Computed values

compound & symmetry & theory & mean Bader charge (La) [e] & mean Bader charge (Au) [e] & mean Bader charge (O) [e] & mean Bader charge (Cl) [e] \\
\hline
La4Au3O4Cl & Amm2 & r2SCAN & 2.04 & -0.67 & -1.34 & -0.79 \\